Computed values

optB86b-vdW predicts that an antiparallel bilayer of WSi2N4 on MoSi2N4 in AbBcBbA BaAcAaB stacking (site order bottom to top, uppercase = anion, coherently strained layers) (remark: not checked against measurements) has an electrostatic potential step (vacuum above minus below) of 1.4 mV, an interlayer shear mode of rigid layers of 22.4 cm-1 and an interlayer breathing mode of rigid layers of 31.9 cm-1.
optB86b-vdW gives a Janus S–W–Te monolayer (H-WSTe) placed S face down on single-layer WSe₂ with the AbA CbC stacking pattern (site order bottom to top, uppercase = anion, coherently strained layers) (remark: not checked against measurements) an electrostatic potential step (vacuum above minus below) of 1319.3 mV, an interlayer shear mode of rigid layers of 12.5 cm-1 and an interlayer breathing mode of rigid layers of 23.7 cm-1.
HSE06-D3(BJ) on r2SCAN+rVV10 geometries gives a 5-layer stack of BN in Ab Ca Bc Ab Ba stacking (bottom-up stacking notation, uppercase anions) (remark: not checked against measurements) an electrostatic potential step (vacuum above minus below) of -349.9 mV and an out-of-plane 2D polarization (positive upward) of -3.098 pC/m.
HSE06-D3(BJ) on r2SCAN+rVV10 geometries gives a bilayer of WSSe (S-W-Se from the bottom) on WSe2 midway between AbA BaB and AbA CbC stacking (site order bottom to top, uppercase = anion, coherently strained layers) (remark: not checked against measurements) an electrostatic potential step (vacuum above minus below) of 696.8 mV.
rev-vdW-DF2 predicts that an AbbA BcA-stacked parallel SnSe₂-on-GaSe heterobilayer (site order bottom to top, uppercase = anion, coherently strained layers) (remark: not checked against measurements) has an electrostatic potential step (vacuum above minus below) of -106.2 mV, an interlayer shear mode of rigid layers of 13.8 cm-1 and an interlayer breathing mode of rigid layers of 26.0 cm-1.
HSE06-D3(BJ) on r2SCAN+rVV10 geometries gives a 5-layer stack of MoS2 in AbA BcB CbC BaB AbA stacking (sites lettered from the bottom, anions in capitals) (remark: not checked against measurements) an electrostatic potential step (vacuum above minus below) of -103.1 mV and an out-of-plane 2D polarization (positive upward) of -0.913 pC/m.
rev-vdW-DF2 predicts that an antiparallel bilayer of H-WTe2 on H-MoTe2 in AbA BaB stacking (site order bottom to top, uppercase = anion, coherently strained layers) (remark: not checked against measurements) has an electrostatic potential step (vacuum above minus below) of 43.6 mV, an interlayer shear mode of rigid layers of 17.2 cm-1 and an interlayer breathing mode of rigid layers of 25.3 cm-1.
optB86b-vdW predicts that antiparallel bilayer SnSe₂ with AbC AcB stacking (ε_biaxial = +4%, registry given bottom first, anions in caps) (remark: not checked against measurements) has an electrostatic potential step (vacuum above minus below) of 43.4 mV, an interlayer shear mode of rigid layers of 21.4 cm-1, an interlayer breathing mode of rigid layers of 29.6 cm-1 and a mean electrostatic potential at the upper layer's atoms minus the lower's of 47.7 mV.
rev-vdW-DF2 predicts that a 3R-like MoSi₂N₄ homobilayer with the stacking sequence AbBcBbA BcCaCcB (bottom-up stacking notation, uppercase anions) (remark: not checked against measurements) has an electrostatic potential step (vacuum above minus below) of 135.9 mV, an interlayer shear mode of rigid layers of 17.5 cm-1, an interlayer breathing mode of rigid layers of 32.4 cm-1 and a mean electrostatic potential at the upper layer's atoms minus the lower's of 132.3 mV.
HSE06-D3(BJ) on r2SCAN+rVV10 geometries gives a 5-layer stack of WSe2 in AbA BcB CaC AcA CbC stacking (sites lettered from the bottom, anions in capitals) (remark: not checked against measurements) an electrostatic potential step (vacuum above minus below) of -136.3 mV and an out-of-plane 2D polarization (positive upward) of -1.207 pC/m.
rev-vdW-DF2 gives a bilayer of α-In2Se3 (fourfold side down) on α-In2Se3 (fourfold side up) in AcBbA BcCaB stacking (under a vertical pressure of 1 GPa, sites lettered from the bottom, anions in capitals) (remark: not checked against measurements; a layer's own planes slip at some shifts, so it may keep its form only by symmetry) an electrostatic potential step (vacuum above minus below) of -14.4 mV, an interlayer shear mode of rigid layers of 15.1 cm-1, an interlayer breathing mode of rigid layers of 26.8 cm-1 and a mean electrostatic potential at the upper layer's atoms minus the lower's of -14.6 mV.
rev-vdW-DF2 gives an α-In₂Se₃-type In₂S₃ bilayer with AbBcA BaCcB stacking and the fourfold-coordinated cations of both layers away from the interface (bottom-up stacking notation, uppercase anions) (remark: not checked against measurements; a layer's own planes slip at some shifts, so it may keep its form only by symmetry) an electrostatic potential step (vacuum above minus below) of 10.9 mV, an interlayer shear mode of rigid layers of 15.5 cm-1, an interlayer breathing mode of rigid layers of 25.9 cm-1 and a mean electrostatic potential at the upper layer's atoms minus the lower's of 10.5 mV.